1. reaction MoO(PhEt)* → MoO* + PhEt* on Mo(110), PhEt: ethylbenzene: harmonic transition-state theory on RPBE//rev-vdW-DF2 (remark: an adsorbate's ring lies on the surface, and has nearly left its metal; the saddle has no imaginary mode on a rigid slab) log10 of the forward rate constant in s⁻¹ (200 °C) 5.4, log10 of the forward rate constant in s⁻¹ (300 °C) 6.7, log10 of the forward rate constant in s⁻¹ (400 °C) 7.6
2. the gas-phase dissociative ionization e⁻ + NbF5(py) → NbF4(py)⁺ + F + 2 e⁻, py: pyridine: B2GP-PLYP-D3(BJ)//ωB97X-D3(BJ) (remark: not checked against measurements) thermochemical threshold energy at 0 K 12.14 eV
3. HfO$_2$($\bar{1}$11) (monoclinic, hydroxylated, 2.3 terminal OH nm⁻² + 2.3 bridging OH nm⁻²), surface Hf atom (bonded to 6 O, and to Cl of the adsorbate; 1.9 Å below the adsorbate-free surface's top heavy atom; one of 2 alike) beside intact adsorbed PCl3, adsorption density 0.76 nm⁻²: r2SCAN ΔSCF on r2SCAN+rVV10 geometries (remark: its lab check passed, but had no case like this; at best metastable, as a reacted form is lower; less sure for a transition metal in a compound) core-level Hf 4f7/2 binding-energy shift (relative to the substrate's own line) 0.15 eV, initial-state part of the Hf 4f7/2 shift (relative to the substrate's own line) 0.14 eV, final-state (screening) part of the Hf 4f7/2 shift (relative to the substrate's own line) 0.01 eV
4. gaseous RhO(Me-amd)(CO)2, Me-amd: N,N'-dimethylacetamidinate: ωB97X-D3(BJ) (remark: a species has a lower, rearranged form) dipole moment 5.01 D
5. polar orthorhombic (Pca21) ZrO$_2$ with Ge on 6.25% of the cation sites and Sn on 6.25% of the cation sites, 0 GPa, Zr$_{28}$Ge$_2$Sn$_2$O$_{64}$ quasirandom supercell, single configuration, single domain, 1-axis on the long axis, 3-axis on the polarization vector as defined from cubic fluorite: r2SCAN+rVV10 (remark: not checked against measurements) elastic constant C44 77 GPa, elastic constant C55 40 GPa, elastic constant C66 93 GPa
6. hafnon (HfSiO$_4$), vanadium-for-Hf substitution, charge -1, spin 1, about Cs symmetry, nucleus: O with 1 Si at 1.62 Å, 1 Hf at 2.10 Å and 1 V at 2.28 Å, 2.28 Å from the atom with the most spin: DD-PBE0 on HSE06 geometries (remark: the sign means little, as η is near 1) quadrupole coupling eQVzz/h of ¹⁷O 3.00 MHz
7. amorphous In-Ga-O with In:Ga = 1:1, O atom (bonded to 2 In and 2 Ga at 1.92 to 2.48 Å), quenched structure 7, no defects: LAK on r2SCAN geometries (remark: such values missed their lab check; a learned potential made the glass) quadrupole coupling C_Q of ¹⁷O 3.21 MHz
8. the reaction H2O* → OH* + H* on Rh(211) precovered with 1.7 (MeCp) per nm², 1.78 nm² cell: harmonic transition-state theory on r2SCAN+rVV10//rev-vdW-DF2 (remark: the same calculation in rev-vdW-DF2 missed its lab check on clean surfaces' barriers; the layer has a lower arrangement that the search missed; counts from the reactant's rearranged layer; the slab's lower magnetic state isn't used) log10 of the backward rate constant in s⁻¹ (300 °C, per site at unit coverages) 1.0
9. reaction SiH3N(CH3)2* → N(CH3)2* + SiH3* on Ru/Si-terminated CsCl-type RuSi(110) precovered with 6.2 CO per nm², in-plane cell area 0.97 nm²: harmonic transition-state theory on rev-vdW-DF2 (remark: this method missed its lab check on clean surfaces' barriers; the surface itself rearranges; no saddle was found on the path; may be too fast, as any rise to the separated fragments isn't counted) log10 of the reaction probability per collision from the gas (300 °C, if the layer doesn't block it) -0.1
10. α-cristobalite SiO2(101) with 4.9 single silanols per nm², reaction Mg-O-H* + Zr(NMe2)4 → Mg-O-Zr(NMe2)3* + HNMe2 (next cycle's ligand exchange; following O-H* + MgCp2 → O-Mg(C5H5)* + CpH and then O-Mg(C5H5)* + H2O → O-Mg(OH)* + CpH; the grafted Mg is bonded to two O and one OH of the surface), 1.63 nm² cell: transition-state theory on r2SCAN+rVV10 (remark: this method missed its lab check on barriers; a barrierless path may exist; a lower path may exist; the products lie above the transition state; the starting surface has a lower form) log10 of the rate constant of crossing the barrier in s⁻¹ (from the adsorbed state, 100 °C) 8.9, log10 of the rate constant of crossing the barrier in s⁻¹ (from the adsorbed state, 200 °C) 9.7, log10 of the rate constant of crossing the barrier in s⁻¹ (from the adsorbed state, 300 °C) 10.2, log10 of the rate constant of crossing the barrier in s⁻¹ (from the adsorbed state, 400 °C) 10.5
11. a-In–Ga–Zn–O with cation ratio In:Ga:Zn = 2:1:2, Zn atom (bonded to 4 O; 3.88 Å from the defect) at interstitial H (charge -1; as a hydroxyl; nearest metals Zn at 2.6 Å, Zn at 2.7 Å, In at 2.7 Å, Ga at 3.0 Å and Zn at 3.2 Å): HSE06 on r2SCAN geometries (remark: such values missed their lab check; a learned potential made the glass; it may ionize in a larger cell; metals trap two of the electrons, and in HSE06 such forms are almost never as stable as charge +1; includes a lasting rearrangement of the glass) quadrupole coupling C_Q of ⁶⁷Zn 34.6 MHz
12. monoclinic ZrO$_2$ (P2$_1$/c), F$_{\mathrm{O}}$-N$_{\mathrm{O}}$ pair, net charge +1, electron spin 1/2, host O sites with 3 bonds to Zr averaging 2.09 Å and 3 averaging 2.09 Å, symmetry close to C1: DD-PBE0 on HSE06 geometries (remark: this charge is never the stable one) net spin on all the F atoms 0.00 electrons, net spin on all the N atoms 0.85 electrons, net spin on all the O atoms 0.16 electrons, net spin on all the Zr atoms -0.01 electrons
13. reaction Ti(CH3)2Cp2* → Ti(CH3)Cp2* + CH3* on Si/Ti-terminated C54-TiSi2(131) (axes a < b < c): rev-vdW-DF2 (remark: this method puts whole depositions too far uphill; an adsorbate's ring lies on the surface, and has nearly left its metal) reaction energy (each species adsorbed separately) -1.23 eV
14. diamond cubic Si (Fd-3m), Au on Si's site next to Ga on Si's site, net spin 2 μB at charge 0 and 1 μB at charge -1: r2SCAN (remark: the spin is unsure; from an extrapolated curve; such barriers missed their lab check, and real ones can be far lower) classical capture barrier from the configuration-coordinate curves (electron capture at charge 0) 0.21 eV
15. β-Si3N4(0001) with 6.0 NH2 and 6.0 NH per nm², etch step (*N)2(*NH)SiH + HCl(g) → (*N)2(*NH)SiCl + H2(g) (HCl replacing H), 1.50 nm² cell: RPBE//r2SCAN+rVV10 (remark: not checked against measurements) reaction energy (from the separated reactants to the separated products) -0.65 eV, reaction energy (from the separated reactants to the adsorbed products, before desorption) -0.64 eV, desorption energy of the gaseous product 0.00 eV
16. rutile (TiO$_2$), Y$_{\mathrm{Ti}}$ center, charge 0, spin 1/2, about C1 symmetry, nucleus: Y with 6 O at 2.15 to 2.20 Å, part of the defect, 3.52 Å from the atom with the most spin: r2SCAN on HSE06 geometries net spin on the atom (in its Voronoi cell) 0.000 electrons